{"formula": "Ni5Si2", "sg": "Cccm", "xc": "r²SCAN", "intensity reflection coefficient at 450 nm [%]": 49, "intensity reflection coefficient at 550 nm [%]": 59, "intensity reflection coefficient at 633 nm [%]": 59, "intensity reflection coefficient at 650 nm [%]": 59}
{"formula": "BaCuAuGe2", "sg": "I-4m2", "xc": "r²SCAN", "intensity reflection coefficient at 450 nm [%]": 47, "intensity reflection coefficient at 550 nm [%]": 44, "intensity reflection coefficient at 633 nm [%]": 44, "intensity reflection coefficient at 650 nm [%]": 42}
{"formula": "Ti2Co2Zn", "sg": "P4/mbm", "xc": "r²SCAN", "intensity reflection coefficient at 450 nm [%]": 54, "intensity reflection coefficient at 550 nm [%]": 55, "intensity reflection coefficient at 633 nm [%]": 57, "intensity reflection coefficient at 650 nm [%]": 57}
{"formula": "Zr3AuAl3Si2", "sg": "P-62m", "xc": "r²SCAN", "intensity reflection coefficient at 450 nm [%]": 48, "intensity reflection coefficient at 550 nm [%]": 54, "intensity reflection coefficient at 633 nm [%]": 54, "intensity reflection coefficient at 650 nm [%]": 54}